Computed values

Task: estimate the HSE06 hybrid DFT result for AgPAsN in I212121 (remark: doubtful: it includes the strain energy of another functional's geometry).
Answer: energy of formation 0.1 eV/atom

Task: estimate the GGA-PBEsol result for Zr$_{4}$IrRh$_{3}$As$_{4}$ in P-43m.
Answer: energy of formation -1.0 eV/atom

Q: What does GGA-PBEsol give for ε-Cu$_{3}$Sn in Pmmn?
A: The energy of formation is 0.0 eV/atom.
In experiments on it, the formation enthalpy is -32.8 kJ/mol (orthorhombic Cu3Ti type).

Q: What does MS-PBEl give for Sr$_{4}$Al$_{2}$C in I4$_{1}$/amd (remark: doubtful: it includes the strain energy of another functional's geometry)?
A: The energy of formation is 0.2 eV/atom.

Task: estimate the GGA-PBEsol result for FeCo$_{3}$Ni in Pmm2 (remark: not the ground state).
Answer: energy of formation 0.1 eV/atom

Q: What does WC give for CoNi$_{2}$Si$_{3}$ in P4/mmm (remark: doubtful: it includes the strain energy of another functional's geometry)?
A: The energy of formation is -0.4 eV/atom.

Task: estimate the SevenNet-l3i5 (machine-learned potential) result for KBe$_{2}$BO$_{3}$Br$_{2}$ in R32.
Answer: energy of formation -2.3 eV/atom

Task: estimate the GGA-PBEsol result for AuHg2GaTe4 in I-42m.
Answer: energy of formation -0.2 eV/atom

Task: estimate the PET-OMat-S (machine-learned potential) result for Ir$_{3}$Te$_{2}$ in R32.
Answer: energy of formation 0.2 eV/atom

Q: What does GGA-PBEsol give for Nb$_{5}$Cr$_{4}$ in I4/mmm?
A: The energy of formation is 0.1 eV/atom.

Task: estimate the vdW-DF3-opt2 result for Mg$_{4}$RhAu in Cmmm.
Answer: energy of formation -0.4 eV/atom

Task: estimate the SevenNet-l3i5 (machine-learned potential) result for Hg4SeSTe2 in #82.
Answer: energy of formation -0.2 eV/atom